amorphous HfO2 bearing 6.7 fluorine atoms per square nanometer, surface Hf atom (bonded to 6 O, and to O of the adsorbate; 3.9 Å below the adsorbate-free surface's top heavy atom) beside intact adsorbed HCOOH, at a coverage of 0.84/nm²; r2SCAN ΔSCF on r2SCAN+rVV10 geometries (remark: its lab check passed, but had no case like this; one small patch, and a learned potential made the glass; the surface is metastable, as it has a lower form; at best metastable, as a reacted form is lower; a bond of the surface opens; less sure for a transition metal in a compound); Hf 4f7/2 binding energy shift relative to the substrate peak: 0.56 eV; initial-state Hf 4f7/2 chemical shift referenced to the substrate signal: 0.57 eV; final-state relaxation term in BE(Hf 4f7/2) − BE(substrate Hf 4f7/2): -0.01 eV